Computed values

Q: What does rev-vdW-DF2 give for Rh(C2H4)* → Rh* + C2H4* on the Al/Rh-terminated (110) surface of RhAl?
A: The Rh-C bond length in the transition state (breaking bond) is 2.23 Å, the ν_imag of the transition state (magnitude, slab frozen) is 88 1/cm, the q_ads(TS), net Bader charge is -0.99 e and the ΔE_ZPE‡ for the forward reaction is -0.05 eV.

Q: What does PBEsol on HSE06 geometries give for the Os interstitial in c-silicon (charge -1, spin 1/2, about D2d symmetry, nucleus: Os with 10 Si at 2.46 to 2.71 Å, part of the defect and with the most spin) (remark: transition-metal guests' couplings missed their lab check; much of the isotropic part may be the PAW potential's error; the PAW potential made test molecules' isotropic parts too large; the orbital term is left out, and may be large; the isotropic part lacks core polarization)?
A: The ¹⁸⁹Os isotropic hyperfine coupling constant is -47.6 MHz.